Computed values

HgCo5F12 (Cmmm) was studied in r2SCAN, where its highest spin magnetic moment among all atomic sites equals 2.790 μ_B.